Formula  Method  E$_{rel}$ (start = 0) [eV]
Si: the Si(001) surface with 1 N and 1 H added, and 3 Si removed, structure aa93c9  Ours   (PBEsol)  -0.59